Computed values

We ran r2SCAN on SiTe3 (space group #123) (remark: doubtful) and found that its mean density of states in a window of roughly ±0.2 eV centred on EF is 0.449 states/eV per atom and its mean Fermi velocity ⟨vF⟩ is 9.829 10⁵ m/s.
We ran EAM (force field) on AgAu3 (space group #139) and found that its bulk modulus K is 156 GPa.
When Zr2TiNb2N5 (space group #160) is calculated with r2SCAN, the ρ is 7.332 g/cm³, the average nearest-neighbor distance is 2.210 angstrom, the length of lattice vector a is 3.146 angstrom, the unit-cell parameter c is 38.54 angstrom and the average Nb-site bond length (6 nearest neighbors) is 2.227 angstrom.
We ran vdW-DF2 on CdGaCuPt (space group #216) (remark: doubtful: it includes the strain energy of another functional's geometry) and found that its E_f is 0.03 eV per atom.